r2SCAN predicts that the (201) surface of Hf3N4 [Pnma] (remark: perhaps lowered by a distortion) has a surface energy of 1.82 J/m². HSEsol predicts that Cu$_{16}$Zn$_{8}$Sn$_{7}$TaPTe$_{7}$Se$_{24}$ [Cm, no. 8] has a mass per unit volume of 5.89 g cm⁻³ and a decomposition energy (negative if stable) of 54 meV/atom. PBEsol gives La$_{5}$RhTe$_{4}$ [P4/nmm, no. 129] a magnetic moment of 0.00 μB per atom. r2SCAN gives Li$_{7}$CuF$_{8}$ [Fm-3m, no. 225] a self-trapped hole (STH) binding energy of 1.96 eV and a depth of the in-gap state of the self-trapped hole of 3.85 eV. r2SCAN gives TaPt$_{5}$Be(111) surface [P4/mmm, no. 123] a surface energy of 2.20 J/m². r2SCAN gives the (001) surface of Ag7MgBeAl7Te16 [P2] (remark: may be polar) a surface energy of 0.36 J/m². r2SCAN gives YAgBr$_{2}$Cl$_{2}$(100) surface [Cmmm, no. 65] an ionisation energy of 6.60 eV. r2SCAN predicts that KHf3N4 [R-3m] has a mass per unit volume of 9.87 g cm⁻³, a cohesive energy per atom of 6.55 eV atom⁻¹ and a total DOS at the Fermi energy of 0.15 per eV per atom. r2SCAN, harmonic predicts that Ta3Co3GaSiAs [C222] has a lowest optical phonon frequency ω$_{opt}$(Γ) in r2SCAN (< 0 if imaginary) of 106 cm-1, a frequency of the top phonon branch at Γ at the r2SCAN level, ignoring LO-TO splitting of 377 cm-1, a lowest cell-doubling phonon frequency (r2SCAN, negative if imaginary) of 61 cm-1, a max. imag. phonon freq. (r2SCAN, listed as negative, 0 if none) of 0 cm-1, a maximum phonon frequency (r2SCAN) of 388 cm-1 and a mean vibrational frequency from the r²SCAN functional of 222 cm-1. r2SCAN gives La$_{3}$Ru$_{4}$Ge$_{4}$ [I4/mmm, no. 139] a modulus of elasticity in shear of 44 GPa and a Young's modulus (Y) of 114 GPa. r2SCAN gives Y$_{4}$SbTe$_{4}$ [I4/m, no. 87] (face: (0 0 1)) a proportion of the equilibrium crystal habit covered by {001} faces of 33 %. PBEsol gives ThNb2C3 [Immm] a formation enthalpy of -0.52 eV atom⁻¹.